{"formula": "AgHg2Pd5", "sg": "P4/mmm, tetragonal", "xc": "r²SCAN", "E_form [eV atom⁻¹]": -0.17}
{"formula": "Al2B8Ba4Cl3NaO18", "sg": "P42nm, tetragonal", "xc": "r²SCAN", "E_form [eV atom⁻¹]": -2.92}
{"formula": "Ca2ScNbO6", "sg": "R3", "xc": "r²SCAN", "E_form [eV atom⁻¹]": -3.40}
{"formula": "AuLaO2", "sg": "R-3m, rhombohedral", "xc": "r²SCANh", "E_form [eV atom⁻¹]": -2.39}